Calculated properties

At the PBEsol on r²SCAN geometries level, Li on Ni's site in amorphous Ni50Zr50 (mean over sites) (remark: not checked against measurements; a learned potential made the glass; only 1 site gave a value; sites were chosen for an easy hop of the host's atom) shows an energy gained on bringing a Ni vacancy from far away to a neighbouring site of -0.10 eV and a vacancy exchange barrier with a neighboring Ni vacancy of 0.18 eV.

At the r2SCAN level, substitutional In on the Ni site in amorphous Ni<sub>55</sub>W<sub>45</sub> (site-averaged) (remark: not checked against measurements; a learned potential made the glass; only 1 site gave a value; sites were chosen for an easy hop of the host's atom) shows an energy gained on bringing a Ni vacancy from far away to a neighbouring site of -0.43 eV.